compound; space group; case; method; remark; isotropic ⁵⁹Co hyperfine coupling a [MHz]; axial ⁵⁹Co hyperfine coupling b (A∥ = a + 2b) [MHz]
rutile GeO2; -; Co substituting for Ge (Co_Ge), charge -2, spin 3/2, about D2h symmetry, nucleus: Co with 6 O at 2.01 Å, part of the defect and with the most spin; r2SCAN on HSE06 geometries; "transition-metal guests' couplings missed their lab check; the orbital term is left out, and may be large; in a test radical the isotropic part was over 25% off the all-electron value"; -150; -30.7
HfSiO4; I41/amd; Co on Hf's site, charge -3, spin 1, about C2v symmetry, nucleus: Co with 6 O at 2.15 to 2.28 Å, part of the defect and with the most spin; PBEsol on HSE06 geometries; "transition-metal guests' couplings missed their lab check; the orbital term is left out, and may be large"; -183; 18.8